First-principles data

| Compound | Space group | Case | Theory | Remark | Axial hyperfine parameter b of ⁹¹Zr (defined by A∥ = a + 2b) [MHz] |
|---|---|---|---|---|---|
| monoclinic zirconia | - | N–Y defect pair (N_O–Y_Zr), charge +3, spin 1/2, on the O site with 3 Zr at a mean 2.09 Å, about C1 symmetry, nucleus: Zr with 7 O at 2.02 to 2.31 Å and 1 N at 2.62 Å, 2.62 Å from the atom with the most spin | r2SCAN on HSE06 geometries | the isotropic part lacks core polarization; in a test radical the isotropic part was over 25% off the all-electron value | -1.04 |
| HZO | Pc | substitutional Pt impurity at the Hf site (Pt_Hf), polar orthorhombic phase, Hf and Zr in alternate (001) planes, charge -3, spin 1/2, about C1 symmetry, nucleus: Zr with 7 O at 2.07 to 2.32 Å, 3.9 Å from the atom with the most spin | DD-PBE0 on HSE06 geometries | hardly checked against measurements for such a metal; this charge is never the stable one; the isotropic part lacks core polarization | -1.60 |
| zirconium silicate | I4_1/amd | oxygen divacancy (V_O–V_O), charge -1, spin 1/2, about C2 symmetry, nucleus: Zr with 6 O at 2.23 to 2.32 Å, with the most spin | PBEsol on HSE06 geometries | hardly checked against measurements for such a metal; this charge is never the stable one; the orbital term is left out, and may be large; the isotropic part lacks core polarization | 18.9 |
| baddeleyite-type hafnium oxide | - | Al–Zr defect pair (Al_Hf–Zr_Hf), charge 0, spin 1/2, about C1 symmetry, nucleus: Zr with 7 O at 2.05 to 2.42 Å, part of the defect, 4.75 Å from the atom with the most spin | PBEsol on HSE06 geometries | a lower, rearranged state exists; the isotropic part lacks core polarization | -0.15 |